[ωB97M-V//r2SCAN+rVV10 with a CCSD(T) cluster correction] Si(001)-(2×1)-H surface with SB steps (unrebonded), reaction SiCl4(g) + H* → SiCl3* + HCl(g) (exchange with a surface group; the two bonds swap partners) at a surface Si atom at a step's edge, cell cross-section 4.73 nm² parallel to the surface (remark: not checked against measurements): adsorption energy prior to reaction, negative for binding = -0.37 eV, ΔE_rxn from the separated reactants to the separated products = 0.74 eV, ΔE_rxn from the separated reactants to the adsorbed products, prior to desorption = 0.52 eV, desorption energy of the gaseous product = 0.22 eV
[ωB97M-V//r2SCAN+rVV10 with a CCSD(T) cluster correction] NH2-terminated α-cristobalite SiO2(101) surface (4.9 groups per nm²), reaction N-H* + AlMe2(OiPr) → N-AlMe(OiPr)* + CH4 (first ligand exchange), cell cross-section 1.63 nm² parallel to the surface (remark: not checked against measurements; the surface is metastable, as it has a lower form): adsorption energy prior to reaction, negative for binding = -1.64 eV, ΔE_rxn from the separated reactants to the separated products = -2.29 eV, ΔE_rxn from the separated reactants to the adsorbed products, prior to desorption = -2.44 eV, desorption energy of the gaseous product = 0.16 eV
[rev-vdW-DF2//r2SCAN+rVV10] bare Si(001)-2×1 surface, reaction SiHCl3(g) → SiCl3* + H* (dissociative adsorption) at neighbouring atoms of two dimers in one row (bare Ge and bare Ge), cell cross-section 2.36 nm² parallel to the surface (remark: not checked against measurements): adsorption energy prior to reaction, negative for binding = -0.43 eV